| compound | symmetry | method | remark | mixing enthalpy with respect to P4/mmm CaMg2Zn3 and P4/mmm CaIn2Zn3 [meV per atom] |
|---|---|---|---|---|
| CaMgInZn3 | I4/mmm, no. 139 | r²SCAN+SOC | doubtful: the cell and its end members may not have kept one structure | -7.457 |